DFT results

compound  symmetry  case  theory  result
Au2BiPd3  P-3m1, trigonal  -  r²SCAN  net magnetization 0.0 Bohr magnetons per atom
MgO6Sr2Te  C2/m, monoclinic  -  HSE06 with spin-orbit coupling where it matters, over all directions  me* 0.43 m₀
Li17RhTa18O36  P-3m1  -  HSEsol  crystal density 9.93 g cm⁻³; energy above the convex hull of competing phases 74 meV per atom
SbSe2  C2/m  -  a fit to the RPA's screening (on r2SCAN's bands)  inverse screening length 1.19 Å⁻¹
Ag2Sc2Zn15  R-3m, rhombohedral  -  r²SCAN  bulk elastic modulus 100 GPa
Mg2Zr5O12  P-1  -  r²SCAN  net magnetization 0.0 Bohr magnetons per atom
NiO4S  Cmcm, orthorhombic  -  r2SCAN+U (on a learned potential's structures, which DFT didn't relax again where its forces were small, with any size correction from that potential's own relaxations)  copper interstitial migration energy along the most favorable pathway 1.488 eV
In2N3Ti5  R-3m, rhombohedral  V_In^0, In-rich  r²SCAN  ΔEf 1.7 eV